FeRuNi2Au4 (#99), superlattice with a 1 + 1 repeat by PBEsol+SOC => DOS near EF (about ±0.4 eV) 0.942 states/eV per atom, maximum local spin moment 2.749 Bohr magnetons, largest single-atom μ_orb (magnitude) 0.065 Bohr magnetons
ordered BaZn2Si1.5Ge0.5 (#38) by MACE-MPA-0 (machine-learned potential) => V/N 21.5 Å^3/atom
Sc4FeCo (#97) by PET-OMat-S (machine-learned potential) => arithmetic mean of the Voigt and Reuss shear moduli 17.51 GPa, Young's modulus E in the Hill approximation 48.97 GPa, elastic constant C11 117.9 GPa, elastic constant C12 76.04 GPa, elastic constant C13 47.24 GPa, elastic constant C33 146.9 GPa
BaSrMgZnN (#25), superlattice with a 2 + 2 repeat by r²SCAN => D_calc 4.229 g/cm^3, average nearest-neighbour interatomic distance 2.620 angstrom, unit-cell edge length a 4.135 angstrom, unit-cell edge length b 5.598 angstrom, cell parameter along the c axis 11.15 angstrom, Ba–neighbour distance averaged over the 2 closest atoms 2.862 angstrom
La2CoNi (#187), superlattice with a 4 + 4 repeat by WC (remark: doubtful: it includes the strain energy of another functional's geometry) => formation energy -0.03 eV atom⁻¹
CoPdB2 (#26), superlattice with a 1 + 1 repeat by HSE06 => DOS near EF (about ±0.4 eV) 0.314 states/eV per atom
HfTiGe (#125), superlattice with a 2 + 2 repeat by PET-OMat-S (machine-learned potential) => bulk modulus 127 GPa
La2ZnCdSi2 (Pc), 2 + 2 superlattice by r²SCAN => formation energy -0.64 eV atom⁻¹
ordered SrAgBiSe1.5S1.5 (#6), superlattice with a 1 + 1 repeat by r²SCAN+D3(BJ) (remark: doubtful: it includes the strain energy of another functional's geometry) => formation energy -1.02 eV atom⁻¹
tetragonal dimolybdenum boride by r²SCAN => formation energy -0.33 eV atom⁻¹; vs measured: formation enthalpy = -106.8 kJ/mol (tetragonal)
titanium monoboride (#62) by LAK (remark: doubtful: it includes the strain energy of another functional's geometry) => formation energy -0.87 eV atom⁻¹; vs measured: formation enthalpy = -160.25 kJ/mol, or -0.83044 eV/atom (298 K)
W3Au (#223) by LDA (remark: doubtful: it includes the strain energy of another functional's geometry) => formation energy 0.32 eV atom⁻¹
Co4Ag2AlSn (#123), superlattice with a 1 + 1 repeat by MACE-MPA-0 (machine-learned potential) (remark: doubtful: it relaxed to a cell whose proportions differ from the given one's by over 8%) => formation energy 0.17 eV atom⁻¹
ordered GePoTe0.5S0.5 (#2), superlattice with a 2 + 2 repeat by rev-vdW-DF2 => D_calc 6.956 g/cm^3, average nearest-neighbour interatomic distance 2.576 angstrom, unit-cell edge length a 6.589 angstrom, unit-cell edge length b 6.844 angstrom, cell parameter along the c axis 7.698 angstrom, Te–neighbour distance averaged over the 2 closest atoms 2.783 angstrom
LiCoIrSi (F-43m), 1 + 1 superlattice by r²SCAN+rVV10 => DOS near EF (about ±0.4 eV) 0.401 states/eV per atom
OsRuAl4 (P21/c), 2 + 2 superlattice by PET-MAD-S 1.6 (machine-learned potential) => bulk modulus 167 GPa
magnesium metastannate (#63) by r²SCAN => formation energy -2.16 eV atom⁻¹
BSe, sheet, two layers, turned 180°, Se over a hollow by N12-SX => E_vac − E_CBM 2.51 eV
CoPdGe2 (P21/c), 2 + 2 superlattice by PET-OMat-S (machine-learned potential) => bulk modulus 138 GPa
NbAlCo4 (#51), superlattice with a 2 + 2 repeat by MS1 (remark: doubtful: it includes the strain energy of another functional's geometry) => formation energy -0.31 eV atom⁻¹
alpha-AgGaO2 (R-3m) by mBEEF (remark: doubtful: it includes the strain energy of another functional's geometry) => formation energy -1.42 eV atom⁻¹
Zn4TeSSe2 (I-4), 1 + 1 superlattice by PET-OMat-S (machine-learned potential) => elastic Debye temperature θD 266.6 K
HfPdNiAl (#216) by MACE-MPA-0 (machine-learned potential) => V/N 15.4 Å^3/atom
TiRu3Al2 (#65) by PBEsol => DOS near EF (about ±0.4 eV) 0.705 states/eV per atom
La2FeIrPd2Sb4 (#99), superlattice with a 1 + 1 repeat by WC => DOS near EF (about ±0.4 eV) 0.648 states/eV per atom
HfRu2Cu (#123) by HSE06 => calculated bandgap energy 0.00 eV
Sc4Au2TlCd (#123), superlattice with a 2 + 2 repeat by TM => DOS near EF (about ±0.4 eV) 0.880 states/eV per atom
HfPtCo2Ni2 (#115), superlattice with a 2 + 2 repeat by PBEsol => magnetic moment per atom 0.48 μ_B/atom
ZrSnO4 (#59), superlattice with a 2 + 2 repeat by BEEF-vdW => V/N 11.9 Å^3/atom
Cs3RbK2BiAs (#156), superlattice with a 2 + 2 repeat by HSE06 => D_calc 3.611 g/cm^3, average nearest-neighbour interatomic distance 3.705 angstrom, unit-cell edge length a 6.181 angstrom, cell parameter along the c axis 23.53 angstrom, Bi–neighbour distance averaged over the 11 closest atoms 3.953 angstrom, As–neighbour distance averaged over the 11 closest atoms 3.862 angstrom
nickel dioxide, free-standing 2D crystal, two monolayers in the same orientation, oxygen above nickel by HSE06+D3 => IP 9.69 eV
wurtzite gallium(III) arsenide by AFQMC => energy of cohesion 3.390 eV atom⁻¹; vs measured: GaAs (F-43m): cohesive energy = 3.26 eV per atom